At the DD-RSH-CAM level, an As interstitial in tetragonal germanium(IV) oxide (remark: a lower state may be missing; the guest may have taken a host atom's site; this method missed its lab check) shows a highest stable charge of 5 e.
At the HSE06 level, a Ni interstitial in trigonal tellurium (remark: a lower state may be missing; a further charge may be stable; this method missed its lab check) shows a highest stable charge of 1 e and a lowest stable charge of 0.00 e.
According to HSE06, Si on Zn's site in wurtzite ZnO [P63mc] (remark: a further charge may be stable) has a highest stable charge of 2 e and a lowest stable charge of 0.00 e.
At the HSE06 level, a Si-on-O substitution in monoclinic hafnium(IV) oxide [P2₁/c] (4e Wyckoff site with mixed coordination by hafnium (3) and oxygen (1), ⟨d⟩ = 2.19 Å over all neighbours) (remark: a further charge may be stable) shows a highest stable charge of 6 e.
According to HSE06, a Be-on-Ge substitution in Ge1 Si3 [P4̄m2] (ordered alloy) (remark: a further charge may be stable; this method missed its lab check) has a highest stable charge of 0.00 e and a lowest stable charge of -2 e.
At the DD-RSH-CAM level, a Nb-on-W substitution in 2H-tungsten(IV) sulfide [P6₃/mmc] (remark: this method missed its lab check) shows a highest stable charge of 0.00 e and a lowest stable charge of -1 e.
According to HSE06, F on N's site in Si2ON2 [Cmc21] has a highest stable charge of 2 e and a lowest stable charge of -2 e.
According to r²SCAN with HSE06 band edges, an Al interstitial in zinc-blende GeSi [F4̄3m] (remark: a lower state may be missing) has a highest stable charge of 1 e and a lowest stable charge of 0.00 e.
At the r²SCAN with HSE06 band edges level, a Ge-on-Ca substitution in fluorite calcium difluoride (remark: a further charge may be stable) shows a highest stable charge of 2 e.
At the HSE06 level, a Se-on-Si substitution in FeSi-type ruthenium monosilicide (remark: a further charge may be stable; this method missed its lab check) shows a highest stable charge of 2 e and a lowest stable charge of 0.00 e.
According to DD-RSH-CAM, a Na interstitial in diamond (carbon) (remark: the carriers may be the host's own; a lower state may be missing; a further charge may be stable; this method missed its lab check) has a highest stable charge of 1 e and a lowest stable charge of 0.00 e.
At the HSE06 level, a Ru-on-Ta substitution in B-ditantalum pentoxide [C2/c] shows a highest stable charge of 3 e and a lowest stable charge of -3 e.
According to HSE06, a Zr-on-In substitution in indium mononitride (InN) (remark: a further charge may be stable; this method missed its lab check) has a highest stable charge of 1 e and a lowest stable charge of 0.00 e.
According to r²SCAN with HSE06 band edges, a Na interstitial in hafnium zirconate (HfZrO₄) [P1̄] (ordered alloy) (remark: a lower state may be missing; a further charge may be stable) has a highest stable charge of 1 e and a lowest stable charge of 0.00 e.
According to HSE06, Sn on Mo's site in 2H-MoS2 [P63/mmc] has a highest stable charge of 0.00 e and a lowest stable charge of -2 e.
At the r²SCAN with HSE06 band edges level, Hf on Al's site in YAl3N4 [Cm] (an ordered alloy, on the 2a site with 4 N neighbours at a mean 1.95 Å) (remark: a further charge may be stable; this method missed its lab check) shows a highest stable charge of 1 e and a lowest stable charge of 0.00 e.